Computed values

1. non-crystalline InGaZnO4 formed by cooling at 3 kelvin per picosecond, Ga atom (bonded to 4 O; 3.71 Å from the defect) at interstitial H (charge -1; as H on metal; nearest metals Ga at 1.7 Å, Zn at 1.8 Å, Ga at 2.5 Å, In at 2.9 Å and In at 3.2 Å): r2SCAN (remark: not checked against measurements; a learned potential made the glass; usually not the lowest form at this charge; without the cell's charged background, about 0.2 eV higher per unit of positive charge; with the core hole its sign may differ) initial-state Ga 1s core-level shift (CLS) from the mean Ga binding energy in the defect-free film -0.40 eV, initial-state ΔBE(Ga 1s) vs. the same atom without the defect -0.11 eV